Zr3V3C4 [P3m1] (on the lattice of Zr3Ti3C4) was studied in optB88-vdW, where its spin polarisation near the Fermi level equals 25.18 % and its largest spin moment on one atom equals 0.954 μB. Ce2CoAgIn [Pmc21] (+1% biaxial strain in the (100) plane) was studied in DFT-PBE (remark: doubtful), where its spin polarisation near the Fermi level equals 14.65 %.